Calculated properties

* Mo(110)-(2×1) with 0.5 ML of O in threefold hollow sites, W atom (in Cl4W; bonded to 4 Cl, and to 2 O of the surface) of reacted WCl5 (split into Cl4W (on Mo and O) and Cl (on Mo)), coverage = 0.89/nm2: r2SCAN+rVV10 (remark: other products may be lower) shortest bond length W-Cl 2.28 Å, longest bond length W-Cl 2.54 Å, shortest bond length W-O (to the surface) 1.97 Å, longest bond length W-O (to the surface) 2.11 Å, height above the adsorbate-free surface's top heavy atom 1.5 Å